{"formula": "cobalt telluride (CoTe)", "sg": "P4/nmm", "case": "ultrathin sheet, thickness 1 layer", "xc": "DFT-HSE06", "work function Φ [eV]": 4.34}
{"formula": "Sr2Zn4GaSn3 intermetallic", "sg": "P-4m2", "case": "neutral B at an interstitial site (B_i), 30-atom supercell, elemental reference states", "xc": "DFT-HSE06", "remark": "doubtful: it includes the strain energy of another functional's geometry", "energy of formation [eV]": 3.01}
{"formula": "barium indium telluride (Ba2InTe4)", "sg": "P2_1/m", "case": "neutral Te-on-In antisite defect (Te_In), 28-atom supercell", "xc": "r2SCAN+D4", "remark": "doubtful: the cells may differ in a second way, such as a distortion that only some of them made, so their differences needn't come from the stated change", "DOS within ~0.4 eV of E_F [states/eV per atom]": 0.115}
{"formula": "La3Rh2Pt7 intermetallic", "sg": "C2/m", "case": "neutral Pt vacancy (V_Pt) (6-fold site), 36-atom supercell, elemental reference states", "xc": "DFT-r2SCAN", "energy of formation [eV]": 2.10}